First-principles data

r2SCAN meta-GGA gives Nb3Ta2C4 (C2/m, #12) a bulk modulus B0 of 267 GPa.

r2SCAN+rVV10 gives GaKTe2 (I4/mcm, #140) a bulk modulus B0 of 23 GPa.

r2SCAN meta-GGA predicts that Zr6N5 (C2/m, #12) has a bulk modulus B0 of 226 GPa.

r2SCAN meta-GGA gives Ni3Co4 (R-3m, #166) a bulk modulus B0 of 224 GPa.

r2SCAN meta-GGA predicts that Sc5S6 (C2/m) has a bulk modulus B0 of 87 GPa.

r2SCAN meta-GGA gives In2GeSe4 (C2/m, #12) a bulk modulus B0 of 49 GPa.

r2SCAN+rVV10 predicts that SiC6As2H18Cl4 (P2_1/c, #14) has a bulk modulus B0 of 12 GPa.

r2SCAN meta-GGA gives AlPtMgLi (P4/nmm, #129) a bulk modulus B0 of 96 GPa.